Task: estimate the DFT-LDA result for the (11-20) surface of ZnAlAsS [R3m] (5.9 Å film) (remark: doubtful: it includes the strain energy of another functional's geometry).
Answer: E_surf 0.84 J/m2

Task: estimate the HISS result for the (110) surface of Pt3Ni7 [Pmm2] (4.2 Å film) (remark: doubtful: the cells may be in different spin or electronic states, so their differences needn't come from the stated change).
Answer: electronic density of states near the Fermi level (within about 0.2 eV) 0.260 states/eV per atom, spin polarization near the Fermi level -30.95 % and maximum local spin moment 1.477 μ_B

Task: estimate the SevenNet-0 (machine-learned potential) result for TiTaW [P3m1].
Answer: elastic stiffness coefficient c44 25.72 GPa, Voigt-Reuss-Hill Poisson ratio ν_VRH 0.433, polycrystalline longitudinal elastic wave velocity vl 4.201 km/s, transverse acoustic velocity vT in polycrystalline form 1.447 km/s and Debye temperature from elastic wave velocities 190.5 K

Q: What does rVV10 give for Cl4KOOs [C2/m, No. 12]?
A: The E_f is -1.24 eV atom⁻¹.

Task: estimate the sX-LDA result for a (1 0 0) slab of NaRbS [P4/nmm, No. 129] (11.6 Å film).
Answer: theoretical smallest direct gap 2.326 eV

Task: estimate the r2SCAN meta-GGA result for Zn substituting for Si in CaNi3Si2 [P6/mmm] (1 in 12).
Answer: electronic density of states near the Fermi level (within about 0.4 eV) 0.521 states/eV per atom

Task: estimate the EAM (force field) result for Ta5Mo2 [R-3m].
Answer: K0 207 GPa

Task: estimate the DFT (PBEsol) result for Hg substituting for In in InGa2 [Fd-3m] (1 in 8) (remark: doubtful).
Answer: substitutional energy -0.01 eV